compound	method	formation energy [eV per atom]
chalcopyrite CuBSe₂	r2SCAN+rVV10	-0.19